First-principles data

Crystal  Space group  Case  Functional  Result
cesium chromium selenide Cs₃CrSe₃  P6₃/mcm  -  DFT (PBE)  mean atomic volume 41 Å3/atom
MgRb₂SiS₄  Fddd  -  r²SCAN+rVV10  mean atomic volume 28 Å3/atom
Cs₂Ni₂As₄O₁₁  P3  -  r²SCAN+U  formation enthalpy -1.6 eV atom⁻¹
lanthanum nickel boride La₂Ni₉B₆  R3̄m  -  DFT (PBE)  ρ 7.07 g/cm³; ΔE vs. competing phases 117 meV per atom; crystal binding energy relative to isolated atoms 5.55 eV atom⁻¹; density of states at the Fermi level 0.52 per eV per atom
rubidium sodium gadolinium chloride Rb₂NaGdCl₆  P2₁/c  -  r²SCAN+rVV10  calculated smallest valence-to-conduction band separation at the same k-point 4.50 eV
nickel aluminum sulfide NiAl₂S₄  P3̄m1  -  DFT (r2SCAN)  mean atomic volume 20 Å3/atom
CrFeAs2  P21/m  double counting: fixed, kelvin: 600  PBEsol+DMFT at 600 K with a fixed double counting  spectral weight on magnetic ions normalised to the total at the poorer edge of the DMFT energy gap, assigned 0 if there is no gap or a broad band sets it 0.0 %
Cr3SnO6  R-3  -  r²SCAN+U  formation enthalpy -2.1 eV atom⁻¹
WO₂Br₂  Cc  -  optB86b-vdW  exfoliation energy 15.9 meV Å⁻²
barium lutetium uranium oxide Ba₂LuUO₆  P2₁/c  -  DFT (PBE)  formation enthalpy -3.2 eV atom⁻¹
La3VO5(OH)3  P21/m  -  r²SCAN+U+rVV10  calculated band gap 1.8 eV
intermetallic WNiIr₂  P4/mmm  -  DFT (r2SCAN)  ρ 18.98 g/cm³; crystal binding energy relative to isolated atoms 6.85 eV atom⁻¹; density of states at the Fermi level 0.86 per eV per atom
sodium bismuth telluride NaBiTe₂  R3̄m  -  HSEsol  calculated smallest valence-to-conduction band separation at the same k-point 1.87 eV; ρ 6.37 g/cm³; ΔE vs. competing phases -53 meV per atom
SnRu₂Fe₂Ti₂Sb  R3̄m  -  DFT (r2SCAN)  ρ 9.16 g/cm³; ΔE vs. competing phases 122 meV per atom; crystal binding energy relative to isolated atoms 4.98 eV atom⁻¹; density of states at the Fermi level 0.49 per eV per atom
Cd3V2O8  C2/m  -  DFT (r2SCAN)  formation enthalpy -2.0 eV atom⁻¹
Mn2(OH)3I  P21/m  -  DFT (r2SCAN)  net magnetic moment μ 0.0 μB per atom